Computed values

CdPbSe4Sn2 (space group C2/m, no. 12), +3% biaxial strain in the (010) plane | DSH+SOC | calculated band gap 0.3 eV
Bi2O2S (space group Pnnm, no. 58) | DSH | calculated band gap 1.5 eV
AlAs2Ga5N4 (space group P3m1, no. 156) | DFT-HSE06 | calculated band gap 0.0 eV
MoSe4Ta2Te2 (space group P3m1, no. 156), -3.6% uniaxial strain along [11-20] | DFT-HSE06 | calculated band gap 0.0 eV